Computed values

## [Cr(C2H7NO)(C2H8NO)(OH)(H2O)2]3+ cation in aqueous media, octahedral, quartet, ligand bound by 2 alcohol OH and 1 amine N, protonated at amine N and coordinated alcohol O ×2; ligand, in any protonation state: ethanolamine
ωB97M-V/SMD//B3LYP-D4 with no outer waters results
lowest Wiberg bond order from Cr to the ligand's alcohol OH: 0.28
highest Wiberg bond order from Cr to the ligand's alcohol OH: 0.29
Cr–ligand Wiberg bond order (amine N donor): 0.43
Wiberg index for the chromium–hydroxide bond: 0.63
minimum chromium–water Wiberg bond index: 0.33
maximum Cr–OH₂ Wiberg bond index: 0.34